DFT results

1. ZrNi4Ag [F-43m], Cu substituting for Ag, 1 in 4: MS0 D(E) averaged from about 0.4 eV below to about 0.4 eV above E_F 0.611 states/eV per atom
2. ScNiSn [F-43m]: PBEsol D(E) averaged from about 0.4 eV below to about 0.4 eV above E_F 0.947 states/eV per atom
3. VCo7 [Fm-3m]: r2SCAN+rVV10 (remark: doubtful) D(E) averaged from about 0.4 eV below to about 0.4 eV above E_F 0.825 states/eV per atom, spin polarisation near the Fermi level -67.86 %, largest local magnetic moment (spin contribution) 2.045 Bohr magnetons
4. Nb3CrAl2C2 [P3m1], neutral Al-on-Nb antisite (site 3 of 3), 32-atom cell: MS2 D(E) averaged from about 0.4 eV below to about 0.4 eV above E_F 0.431 states/eV per atom
5. MAX-phase Ti2AlN, gallium substitutional on aluminum (Ga_Al), 1 in 8: PBEsol D(E) averaged from about 0.4 eV below to about 0.4 eV above E_F 0.440 states/eV per atom
6. ScMn4Al8 [C2/m]: optPBE-vdW D(E) averaged from about 0.4 eV below to about 0.4 eV above E_F 0.702 states/eV per atom
7. Ga3AlN2As2 [Pm], neutral aluminum on the arsenic site (Al_As) (next to 1 Al and 3 Ga), 32-atom cell: rMS-RPBEl D(E) averaged from about 0.4 eV below to about 0.4 eV above E_F 0.125 states/eV per atom
8. Mo3ReS5Se3 [Cm], neutral sulfur vacancy (V_S) (site 5 of 5), 24-atom cell: MS-PBEl D(E) averaged from about 0.4 eV below to about 0.4 eV above E_F 0.362 states/eV per atom
9. Pd4Au3In2 [C2/m]: HISS D(E) averaged from about 0.4 eV below to about 0.4 eV above E_F 0.245 states/eV per atom
10. Ti2Al2Hf2C5 [R-3m]: vdW-DF (remark: doubtful: the average over energy may be far from the value at the Fermi level itself, and can even change the other way) D(E) averaged from about 0.4 eV below to about 0.4 eV above E_F 0.267 states/eV per atom
11. CuTe2Se2 [P-1], neutral Te vacancy, 30-atom cell: r2SCAN D(E) averaged from about 0.4 eV below to about 0.4 eV above E_F 0.413 states/eV per atom
12. Sc3RuGa3Ge2 [P31m], neutral scandium self-interstitial (Sc_i), 54-atom cell: PBEsol D(E) averaged from about 0.4 eV below to about 0.4 eV above E_F 0.382 states/eV per atom
13. BaPtSn3 [I4mm]: PBEsol D(E) averaged from about 0.4 eV below to about 0.4 eV above E_F 0.335 states/eV per atom
14. TaSn2 [P3_112], bismuth substitutional on tin (Bi_Sn), 1 in 18: HSE06 D(E) averaged from about 0.4 eV below to about 0.4 eV above E_F 0.343 states/eV per atom
15. PtAu2Cu4 [I4/mmm]: SOGGA D(E) averaged from about 0.4 eV below to about 0.4 eV above E_F 0.344 states/eV per atom
16. NbRuGe [P-6m2], neutral Ru-on-Ge antisite, 36-atom cell: vdW-DF3-opt2 D(E) averaged from about 0.4 eV below to about 0.4 eV above E_F 0.670 states/eV per atom